First-principles data

HSE06 gives triclinic As10P2Ru3 (P-1) a mean distance from As to its 4 nearest neighbours of 2.435 Å.